When Ni2 O6 W1 Zn1 (space group R3) is calculated with HSE06 hybrid DFT, the calculated VBM–CBM gap is 3.73 eV.
We ran r²SCAN+U on F1 Mn6 O11 (space group P1) and found that its E_f is -1.90 eV/atom.
When Mg2 Pt9 Sc1 (space group P4/mmm) is calculated with r2SCAN meta-GGA, the average QTAIM charge of Sc is 1.71 e, the average QTAIM charge of Mg is 1.66 e and the average QTAIM charge of Pt is -0.56 e.
We ran r2SCAN meta-GGA on B2 Eu1 H8 (space group Pbcn) and found that its effective mass of holes in the c direction is 22 m_0 and its m*h,b is 48 m_0.
We ran r²SCAN+rVV10 on Bi4 In4 Sr3 (space group Immm) and found that its shear modulus G is 10.3 GPa, its Young modulus is 28.2 GPa, its Poisson ratio is 0.37, its calculated density is 7.11 g cm⁻³, its bulk modulus is 36.9 GPa and its universal anisotropic index is 1.7.
We ran r2SCAN meta-GGA on Ag1 As2 Hf6 (space group P-62m) and found that its CIELAB lightness L* is 78, its CIELAB a* is -1, its CIE b* is 3 and its CIELAB chroma C* is 4.
We ran r2SCAN meta-GGA on O2 Sc2 Se1 (space group P-3m1) and found that its electron effective mass m* is 0.80 m_0.
When Pt6 Y1 Zn1 (space group P4/mmm) is calculated with r2SCAN meta-GGA, the E_f is -0.71 eV/atom.